gas-phase reaction NiClF + HF → NiF2 + HCl
functional: collision-limit rate theory on ωB97M-V//ωB97X-D3(BJ)
remark: this method missed its lab check on rates; no saddle was found, and the real rate may be far lower
log10 of an upper bound on the rate constant in cm³ molecule⁻¹ s⁻¹ (100 °C, high-pressure limit): -16.1
log10 of an upper bound on the rate constant in cm³ molecule⁻¹ s⁻¹ (200 °C, high-pressure limit): -14.7
log10 of an upper bound on the rate constant in cm³ molecule⁻¹ s⁻¹ (300 °C, high-pressure limit): -13.7
log10 of an upper bound on the rate constant in cm³ molecule⁻¹ s⁻¹ (400 °C, high-pressure limit): -13.0

the reaction Ti(N(CH3)2)2Cl2* → Ti(CH3NCH2)(N(CH3)2)Cl2* + H* on Al-terminated γ-TiAl(110) precovered with 3.7 CH3CH(CH2)CH3 per nm², 1.37 nm² cell
functional: RPBE//rev-vdW-DF2
remark: the barrier may be too high, as the path starts above the reactants' lowest state; the surface itself rearranges; the layer rearranges into a higher form than its reference, and a lower one may exist; may include a further rebuilding of the surface
energy of the transition state relative to the gas-phase reactant: 3.58 eV

pristine Mo(110) slab, band of the antisymmetric Mo-O stretch of OH bonded to three Mo (one mode per cell) at the reacting site after the step H2O → OH* + H* (H2O dissociates at a bond to H), simulation cell of 1.1 nm²
functional: r2SCAN+rVV10
remark: the product may have lower forms
mean length of the stretching bonds: 2.197 Å
Cartesian force constant between the bond's two atoms (along the bond): 5.4 eV/Å²

La2Si2O7 glass, reaction La-O + HBr → La-Br + H-O of one molecule with one La-O bond, reacting bond 2.64 Å, picked for a low product, attacked La CN(O) = 9, leaving O CN(La) = 3, angles to the bond 95°/138°, in the product
functional: r2SCAN+rVV10
remark: a learned potential made the glass; other bonds change too; the molecule falls apart with no barrier; the attacked bond doesn't fully break
Bader charge of the attacked La: 2.23 e
Bader charge of the leaving O: -1.33 e
Bader charge of the molecule's Br: -0.70 e
Bader charge of the transferred H: 0.62 e

H transfer to the surface (Si2H6* → SiH3SiH2* + H*) on the Si-terminated (112) slab of tetragonal WSi2 with a preadsorbed F layer of 16.9 atoms nm⁻², A = 1.24 nm²
functional: harmonic transition-state theory on r2SCAN+rVV10//rev-vdW-DF2
remark: the same calculation in rev-vdW-DF2 missed its lab check on clean surfaces' barriers; the layer has a lower arrangement that the search missed; the surface itself rearranges; counts from the reactant's rearranged layer; the top may be too high, as its layer is in a higher form than the reactant's; may include a further rebuilding of the surface
log10 of the reaction probability per collision from the gas (300 °C, if the layer doesn't block it): -13.1

SiCl2OCH(CH3)2* dissociation into CH3CH(CH3)O* and SiCl2* on the Si/Ti-terminated Ti5Si3(0001) surface
functional: harmonic transition-state theory on r2SCAN+rVV10//rev-vdW-DF2
remark: the same calculation in rev-vdW-DF2 missed its lab check on barriers; run without spin, with rev-vdW-DF2's change with spin added; the program warned about an electronic state; the barrier may be too low, as DFT didn't follow the whole path
log10 of the forward rate constant in s⁻¹ (200 °C): 1.3
log10 of the forward rate constant in s⁻¹ (300 °C): 3.4
log10 of the forward rate constant in s⁻¹ (400 °C): 4.9
log10 of the backward rate constant in s⁻¹ (300 °C, per site at unit coverages): -6.8

Ge-Ge bond oxidation of GeH2(OH)-GeH3 (germanium cluster model) by H2O2 with HF in aqueous solution, 1 mol dm⁻³ preassociated etchant, 3 further water molecules treated explicitly, oxidation in more than one elementary step
functional: PBE0-D3(BJ)/SMD//B3LYP-D4
remark: this method missed its lab check
Gibbs energy of the reactant complex relative to the separated reactants (25 °C): 12.1 kJ/mol
Gibbs energy of the intermediate relative to the separated reactants (adduct, 25 °C): 26.4 kJ/mol
Gibbs energy of the second transition state relative to the separated reactants (Ge-F forms, Ge-O forms, Ge-Ge breaks, O-O breaks and H transfer, 25 °C): 109.6 kJ/mol
Gibbs energy of the product complex relative to the separated reactants (25 °C): -355.3 kJ/mol

ordered Hf0.5Zr0.5O2 (Pc, #7), La-for-Hf substitution next to H at an interstitial site, polar orthorhombic phase, Hf and Zr in alternate (001) planes, charge -1, spin 1/2, about C1 symmetry, nucleus: La with 8 O at 2.23 to 2.96 Å and 1 H at 2.46 Å, part of the defect, 3.43 Å from the atom with the most spin
functional: HSE06
remark: this charge is never the stable one
net spin on the atom (in its Voronoi cell): 0.039 electrons
net p spin on the atom (in its PAW sphere): 0.002 electrons
net d spin on the atom (in its PAW sphere): 0.024 electrons
net f spin on the atom (in its PAW sphere): 0.009 electrons

ZB InP, P monovacancy next to H at an interstitial site, charge +1, spin 1/2, about Cs symmetry, nucleus: P with 4 In at 2.56 Å, 6.54 Å from the atom with the most spin
functional: DD-PBE0 on HSE06 geometries
remark: this charge is never the stable one
net spin on the atom (in its Voronoi cell): 0.014 electrons

SiO2 on Si0.5Ge0.5(001) strained to the silicon lattice, Si dangling bond (backed by two Si and one Ge, a model of the Pb1 centre) near the interface, 1.0 Å into the Si0.5Ge0.5 from interface 1, total charge -1, reaction: Si-H → bare Si + H in a nearby bond
functional: HSE06
remark: one path at one site in one model; the bonds that change differ from those named; this method missed its lab check
reverse barrier: 0.31 eV

OH-terminated β-Ga2O3(010) with 5.8 terminal and 5.8 bridging hydroxyls per nm², surface O atom (bonded to 2 Ga, and to Zr of the adsorbate; 1.6 Å below the adsorbate-free surface's top heavy atom) beside the adsorbed product of the step O-H* + ZrCp(NMe2)3 → O-Zr(C5H5)(NMe2)2* + HNMe2, 0.73 nm⁻² coverage
functional: HSE06 ΔSCF on r2SCAN+rVV10 geometries
remark: its lab check passed, but had no case like this; the product may have lower forms
core-level O 1s binding energy (from the vacuum level of the adsorbate-free surface, calibrated to one measured line): 535.08 eV
core-level O 1s binding-energy shift (relative to the substrate's own line): -0.68 eV

reaction Ir(cod)(Cp)* → Ir(cod)* + (Cp)* on Ir(111) precovered with 1.2 (Cp) per nm², 1.61 nm² cell, cod: 1,5-cyclooctadiene
functional: r2SCAN+rVV10//rev-vdW-DF2
remark: the same calculation in rev-vdW-DF2 missed its lab check on clean surfaces' barriers; DFT didn't follow the whole path; it binds differently on the clean surface; the clean surface's value is doubtful
energy of the transition state less that on the clean surface, both relative to the gas: 0.31 eV

cation-codoped polar orthorhombic Hf0.5Zr0.5O2 containing Mg (6.25% of cation sites) and Nb (12.5% of cation sites), zero stress, one Hf13Zr13Nb4Mg2O64 special quasirandom structure (SQS)
functional: LDA
remark: not checked against measurements
mean optical permittivity: 5.48

amorphous oxide with a metal composition of In:Ga:Zn = 1:3:6, O atom (neighbours Zn at 1.95 Å (which has 4 O), Zn at 1.97 Å (4 O), In at 2.14 Å (5 O), In at 2.28 Å (4 O); 3.15 Å from the defect) at an O vacancy (charge 0; the missing O was bonded to 3 In and 1 Zn; nearest metals In at 2.0 Å, Zn at 2.4 Å, In at 2.5 Å, In at 2.5 Å and In at 3.0 Å)
functional: r2SCAN ΔSCF
remark: not checked against measurements; a learned potential made the glass; it may ionize in a larger cell
core-level O 1s binding-energy shift (relative to its element's mean in the defect-free film): -0.54 eV

layered hexagonal (held flat) AlN with Zn on 25% of the cation sites and Ge on 25% of the cation sites, stress-free, one quasi-random Al24Zn12Ge12N48 cell
functional: LDA
remark: the same calculation in HSE06 missed its lab check
calculated band gap (counting any defect levels): 0.53 eV

4H-SiC (P6_3mc, #186), Re-for-C substitution, 4H crystal with 1E20 cm-3 defects of charge +3, Re sitting off the k-type C lattice site, carrier-phonon scattering omitted, orientation-averaged
functional: r2SCAN + T-matrix and Boltzmann transport
remark: this method missed its lab check on dopants that give free carriers
lattice thermal conductivity at 300 K (with only the defect's mass change): 133 W/(m K)

ZnGaInO4 (P2/m, #10), Co-for-Ga substitution, Ga and Zn ordered in rows, charge -1, spin 3/2, about Cs symmetry, nucleus: O with 1 Co at 2.02 Å and 3 In at 2.16 to 2.19 Å, 2.02 Å from the atom with the most spin
functional: DD-PBE0 on HSE06 geometries
isotropic ¹⁷O hyperfine coupling a: -14.7 MHz
axial ¹⁷O hyperfine coupling b (A∥ = a + 2b): -2.09 MHz
quadrupole coupling eQVzz/h of ¹⁷O: 0.57 MHz
net spin on the atom (in its Voronoi cell): 0.047 electrons

reaction Ni(CO)4* → Ni(CO)3* + CO* on Ni-terminated δ-Ni2Si(100) (axes b < a < c) precovered with 4.8 I per nm², A = 1.05 nm²
functional: harmonic transition-state theory on RPBE//rev-vdW-DF2
remark: the layer rearranges into a higher form than its reference, and a lower one may exist; it may split as it lands; the saddle has no imaginary mode on a rigid slab; may be too fast, as any rise to the separated fragments isn't counted; the reactant is unbound in this method, so this means little
log10 of the forward rate constant in s⁻¹ (200 °C): 12.4
log10 of the forward rate constant in s⁻¹ (300 °C): 12.4
log10 of the forward rate constant in s⁻¹ (400 °C): 12.5

rhombohedral NbLiO3 (R3c, #161), vanadium-for-Nb substitution
functional: r2SCAN with HSE06 band edges
remark: less sure for a partly filled d or f shell; the carriers may be the host's own; a charge may not be stable; the host's gap is unsure; this method missed its lab check
transition level above valence band (+4/+3): 1.00 eV
transition level below conduction band (+4/+3): 4.03 eV
transition level above valence band (+3/+2): 1.15 eV
transition level below conduction band (+3/+2): 3.88 eV
transition level above valence band (+2/0): 1.23 eV
transition level below conduction band (+2/0): 3.80 eV

gaseous Ti(GeH3)(NMe2)3, name: tris(dimethylamido)(germyl)titanium
functional: binary-encounter-Bethe (BEB) theory on Hartree-Fock orbitals with an ωB97M-V threshold
remark: not checked against measurements
electron-impact ionization rate coefficient (Maxwellian electrons, kT = 2 eV): 1.1e-15 m³/s
electron-impact ionization rate coefficient (Maxwellian electrons, kT = 3 eV): 7.5e-15 m³/s
electron-impact ionization rate coefficient (Maxwellian electrons, kT = 5 eV): 4.4e-14 m³/s
electron-impact ionization rate coefficient (Maxwellian electrons, kT = 10 eV): 2.2e-13 m³/s

HfSi2 (Cmcm), free-standing 0.58 nm diameter [100] nanowire, 6 atoms per repeat, as Hf2Si4
functional: r²SCAN
remark: magnetic here, unlike the bulk, perhaps spuriously; another spin state competes
density of states at the Fermi level: 0.593 states/(eV atom)

ordered AlSb0.75As0.25 (P-43m, #215), P-for-Al substitution, ordered compound, μ_i set to the pure elements
functional: r2SCAN+rVV10 with HSE06 band edges
remark: not checked against measurements
formation energy with Fermi level in mid gap: 2.19 eV
most stable charge with Fermi level in mid gap: 0.00 e

amorphous In-Zn oxide (In:Zn = 1:5), O atom (bonded to 2 In and 2 Zn; 2.47 Å from the defect) at an O vacancy holding two H (charge 0; as two H on metals; the missing O was bonded to 2 In and 2 Zn; nearest metals Zn at 1.9 Å, In at 2.2 Å, In at 2.5 Å, Zn at 2.7 Å and Zn at 3.6 Å)
functional: r²SCAN
remark: not checked against measurements; a learned potential made the glass; with the core hole its sign may differ
initial-state O 1s binding-energy shift (relative to its element's mean in the defect-free film): -0.12 eV
initial-state O 1s binding-energy shift (relative to the same atom without the defect): 0.06 eV

the reaction Pt(CH3)2(cod)* + O* → Pt(cyclo[CH2CH2CHCHCH2CHCHCH])(CH3)2* + OH* on Pt(111), cod: 1,5-cyclooctadiene
functional: harmonic transition-state theory on optB88-vdW//rev-vdW-DF2
remark: the same calculation in rev-vdW-DF2 missed its lab check on barriers
log10 of the forward rate constant in s⁻¹ (200 °C, per site at unit coverages): 4.0
log10 of the forward rate constant in s⁻¹ (300 °C, per site at unit coverages): 5.7
log10 of the forward rate constant in s⁻¹ (400 °C, per site at unit coverages): 6.9

the aqueous cleavage of the Sn-N bond of SnF3-NHSn(OH)3 (a cluster model of the oxidised surface of a nitride of Sn) by F⁻, 3 further explicit waters, etchant at 1 mol/L, a path on which the metal first binds the new group
functional: LC-ωPBE-D3(BJ)/SMD//B3LYP-D4
remark: this method missed its lab check; includes the metal's uptake of water; the metal may hold too few waters; forms with a further bridge, which can be much lower, were left out
Gibbs energy of the reactant complex relative to the separated reactants (25 °C): -157.6 kJ/mol
Gibbs energy of the first transition state relative to the separated reactants (Sn-F forms, 25 °C): -119.4 kJ/mol
Gibbs energy of the intermediate relative to the separated reactants (with the bond whole and a new group other than water on the metal, 25 °C): -199.6 kJ/mol
Gibbs energy of the second transition state relative to the separated reactants (Sn-O forms and Sn-N breaks, 25 °C): -85.3 kJ/mol
Gibbs energy of the product complex relative to the separated reactants (25 °C): -197.1 kJ/mol

C adatom dangling bond above a second-layer C, backed by three Si, near the SiO2/4H-SiC interface on the polar faces, 0.5 Å into the amorphous SiO2 from interface 1, the Si face, (0001), of 4H-SiC against SiO2, total charge 0, reaction: among the atoms of C• + H2O, a step that breaks Si-C and O-H and forms C-H
functional: RPBE
remark: one path at one site in one model; a more direct path may be much lower; not checked against measurements
reverse barrier: 2.98 eV

CO2 on the unpassivated (10-10) face of wurtzite ZnO, intact molecule, surface coverage 0.75 nm^-2
functional: rev-vdW-DF2//r2SCAN+rVV10
adsorption energy (negative if bound): -1.03 eV

ferroelectric orthorhombic HfO2, Sr-for-Hf substitution next to an O monovacancy, charge +1, spin 1/2, on the O site with 3 Hf at a mean 2.10 Å, about C1 symmetry, nucleus: O with 3 Hf at 2.10 to 2.19 Å and 1 O at 2.19 Å, 2.19 Å from the atom with the most spin
functional: HSE06
remark: this charge is never the stable one; the electron may be partly the host's own
isotropic ¹⁷O hyperfine coupling a: -62.2 MHz
axial ¹⁷O hyperfine coupling b (A∥ = a + 2b): -72.6 MHz
quadrupole coupling eQVzz/h of ¹⁷O: -6.81 MHz
field-gradient asymmetry η: 0.08
net spin on the atom (in its Voronoi cell): 0.450 electrons
net s spin on the atom (in its PAW sphere): 0.011 electrons

Co diffusion along the coincidence interface of Ru(0001) with Si-terminated 3C-SiC(111), 4:3 heterointerface supercell, azimuthal angle 30°, misfit strain of 1.4% and 1.4% accommodated in SiC
functional: PBEsol
remark: the same calculation in r2SCAN missed its lab check; an idealized interface
activation energy including any defect formation (along [2-1-10]): 3.09 eV
activation energy including any defect formation (along [01-10]): 3.09 eV
activation energy in the easiest direction minus the bulk's: -2.10 eV
activation energy in the easiest direction minus the bulk's, plus the segregation energy: -2.42 eV

amorphous oxide with a metal composition of In:Ga:Zn = 1:4:1, O atom (bonded to 1 In, 1 Ga and 1 Zn; 3.64 Å from the defect) at interstitial H (charge +1; as a hydroxyl; nearest metals Ga at 2.4 Å, Ga at 2.4 Å, Zn at 2.4 Å, Ga at 2.8 Å and Zn at 3.1 Å)
functional: HSE06 on r2SCAN geometries
remark: such values missed their lab check; a learned potential made the glass; the sign means little, as η is near 1
quadrupole coupling C_Q of ¹⁷O: 5.66 MHz

otherwise H-covered Si(110), loss peak (mostly the Si-H stretch of SiH bonded to three Si) in the infrared difference spectrum (after less before, reacting groups only, field normal to the surface, 20 cm-1 line width) of the step SiH2Cl2(g) → SiH2Cl* + Cl* (at two bonded surface atoms (bare Si and bare Ge)), 1.3 nm² cell
functional: r2SCAN+rVV10
remark: the product may have lower forms
harmonic wavenumber: 2140 cm-1

IrAl (Pm-3m), Na migration by the vacancy mechanism, on Al's site, paired with a vacancy of Al
functional: r²SCAN
Bader charge of Na (in the lowest state): 0.76 e
magnetic moment of Na (in the lowest state): 0 μB
relaxation volume (in the lowest state): -5.4 Å³
shortest Na-Ir distance (in the lowest state): 2.67 Å
shortest Na-Al distance (in the lowest state): 2.95 Å